Crystal & Space group & Case & Theory & Remark & Result & experimental value \\
\hline
germanium & P$\bar{3}$m1, trigonal & neutral O interstitial, 36-atom cell, from the pure elements & GGA-PBEsol & doubtful & formation energy -1.4 eV & - \\
δ-tungsten mononitride & - & - & GGA-PBE & - & lattice constant a 2.867 Å; lattice constant c 2.914 Å; density 15.83 g/cm³; mean distance to the nearest neighbour 2.205 Å; shortest distance between two atoms 2.205 Å & a = 2.893, c = 2.826 Å (simple hexagonal, 298 K), density = 15940 kg/m³ (hexagonal) \\
PbGeSe$_{2}$ & Pmc2$_{1}$, orthorhombic & - & rVV10 & - & bulk modulus 32 GPa & - \\
SnGe$_{3}$S$_{2}$Se$_{2}$ & Pm, monoclinic & neutral Ge-on-Se antisite (site 1 of 3), 32-atom cell & LDA & - & theoretical widest gap near the Fermi level 0.418 eV; theoretical gap between filled and empty levels 0.021 eV & - \\